Simulation summary

We ran DFT (PBEsol) on the tetragonal Cr₄Al (110) surface (space group I4/m) (18.1 Å thick) and found that its work function Φ is 4.0 eV.

When the tetragonal InSn₃Se₄ (110) surface (space group P4/mmm) (8.9 Å thick) is calculated with DFT (PBEsol), the work function Φ is 4.3 eV.

When the monoclinic OsSbTe (001) surface (space group P2₁/c) (9.2 Å thick) is calculated with HSE03 (remark: doubtful), the work function Φ is 4.8 eV.

We ran MS1 on a (0001) film of Sc4Co2Au (about 14 Å thick (on the ordered crystal's own axes), with Ti for the outermost Sc) (remark: doubtful) and found that its work function Φ is 3.0 eV.